Na2AcBiSe4 [P2/m], neutral Na vacancy (V(Na)) (site 2 of 2), 32-atom cell
functional: r²SCAN+SOC
calculated widest gap near the Fermi level: 1.393 eV
calculated gap between filled and empty levels: 0.000 eV

Sb2SSeTe [C2/m], sheet, 1 layer
functional: r²SCAN+D3(BJ)
mean distance to the nearest neighbour: 2.823 Å
height between the outermost atoms: 7.034 Å
lattice constant a: 4.061 Å
lattice constant b: 7.015 Å

ScCu4In [F-43m], Zn substituting for Cu, 1 in 16
functional: optPBE-vdW
density of states within about 0.4 eV of the Fermi level: 0.348 states/eV per atom

ordered Cd0.4Zn0.6S (1 0 0) surface [C2], 13.2 Å film
functional: r²SCAN
electron affinity: 4.31 eV

ordered Zr0.75Ti0.25Rh [P4/mmm], Na on the Zr site (Na(Zr)) (12-fold site), 1 in 12
functional: PBEsol
density of states within about 0.4 eV of the Fermi level: 0.912 states/eV per atom

Ag9ZnIn2 [P4/mmm], neutral In-on-Ag antisite defect (In(Ag)) (site 3 of 4), 24-atom cell, from the pure elements
functional: r²SCAN
remark: doubtful
formation energy: 0.28 eV

antiperovskite Co3SnC [Pm-3m], Si substituting for C, 1 in 7
functional: r²SCAN
remark: doubtful
substitution energy: 1.29 eV

RhNi3 (1 1 1) surface [Pm-3m], 4.1 Å film
functional: PET-OMat-S (machine-learned potential)
surface energy: 1.85 J/m²

Cd4MgHgZn2Te8 [Imm2]
functional: r²SCAN
hole mass (harmonic mean over directions): 0.255 m_e
energy of mixing from Cd2HgZnTe4 and Cd2MgZnTe4 in the Amm2 structure: 0.620 meV/atom

Fe6CoPt [I4/mmm], Al on the Pt site (Al(Pt)), 1 in 4
functional: PBEsol
lattice constant a: 5.726 Å
lattice constant c: 5.718 Å
mean distance from the doped site to its 8 nearest neighbours: 2.453 Å
change in volume per atom: -1.263 %

Tl4ZrTe4 (1 1 0) surface [C2/m], 8.1 Å film
functional: PBEsol
electron affinity: 3.78 eV

Ge3Zr2TiO9 [P3], B on the Ge site (B(Ge)) (site 2 of 3), 1 in 9
functional: LDA
net spin moment of the cell: 1 μB
largest spin moment on one atom: 0.243 μB

CoPt2Al4 (10-11) surface [R-3m], 10.7 Å film
functional: HSE06
work function: 4.11 eV

Au6AgIn3 [P21/m]
functional: r²SCAN+SOC
remark: doubtful: it includes the strain energy of another functional's geometry
formation energy: -0.17 eV per atom

ordered InP0.25As0.75 (1 1 0) surface [Pmn21], 8.3 Å film
functional: HSE06
surface energy: 0.76 J/m²

HfRuPdGa (1 0 0) surface [I-4m2], 10.5 Å film
functional: r²SCAN
surface energy: 2.07 J/m²

YCuSi [P63/mmc], neutral Y vacancy (V(Y)), 24-atom cell, from the pure elements
functional: HSE06
remark: doubtful: it includes the strain energy of another functional's geometry
formation energy: 4.89 eV

Ta2NiGe [P21/m], (010) surface, 7.2 Å film
functional: PBEsol
density of states within about 0.2 eV of the Fermi level: 0.891 states/eV per atom

As2Te3 [P-1], S on the As site (S(As)), 1 in 18
functional: HSE06+D3(BJ)
remark: doubtful
calculated widest gap near the Fermi level: 0.265 eV
calculated gap between filled and empty levels: 0.000 eV
observed: undoped As2Te3 (monoclinic, C2/m): band gap = 1.0 eV (0 K)

In7GaTe2Se6 [P3m1], neutral In vacancy (V(In)) (site 6 of 7), 48-atom cell
functional: r²SCAN+D3(BJ)
remark: doubtful
net spin moment of the cell: 0.333 μB
largest spin moment on one atom: 0.024 μB

BaSnS3 (0 0 1) surface [Pnma], 14.5 Å film
functional: PET-MAD-S 1.6 (machine-learned potential)
surface energy: 0.64 J/m²

Pb5Sn2Se7 [Immm], neutral Se vacancy (V(Se)) (site 3 of 4), 28-atom cell, from the pure elements
functional: r²SCAN
formation energy: 2.47 eV

Ag2SnGeBr6 [R3], I on the Br site (I(Br)) (site 1 of 2), 1 in 18
functional: HSE06
remark: doubtful: it includes the strain energy of another functional's geometry
substitution energy: 0.35 eV

Hf4C3 (11-20) surface [R-3m], 8.2 Å film
functional: r²SCAN+SOC
density of states within about 0.2 eV of the Fermi level: 0.418 states/eV per atom